WSb2S [C2/m] by r2SCAN → shear modulus 33.7 GPa, Young's modulus 84.0 GPa, Poisson ratio 0.25, density 7.84 g/cm³, hydrostatic bulk modulus 50.8 GPa, universal anisotropy index 1.8
Co2Al2Si [P-3m1] by r2SCAN → shear modulus 105 GPa, Young's modulus 263 GPa, Poisson ratio 0.25, density 5.24 g/cm³, hydrostatic bulk modulus 175 GPa, universal anisotropy index 0.17